With HSE06 on r²SCAN geometries, we obtain for an O atom (neighbours Ga at 1.87 Å (which has 3 O), Ga at 2.01 Å (5 O), In at 2.02 Å (4 O); 3.29 Å from the defect) at an O vacancy (charge +1; the missing O was bonded to 1 Ga and 3 Zn; nearest metals Ga at 1.8 Å, Zn at 2.5 Å, Zn at 2.5 Å, Zn at 2.7 Å and Zn at 3.7 Å) in InGaZnO₄ in a low-density amorphous state at 5.24 g/cm³ (remark: not checked against measurements; a learned potential made the glass; this form is never the stable one in HSE06) an isotropic hyperfine interaction constant of the ¹⁷O nucleus of -54.0 MHz, a principal ¹⁷O HFCC (smallest in magnitude) of -44.5 MHz, an oxygen-17 principal hyperfine parameter A of intermediate magnitude of -45.5 MHz and a ¹⁷O hyperfine tensor eigenvalue of greatest magnitude of -72.0 MHz.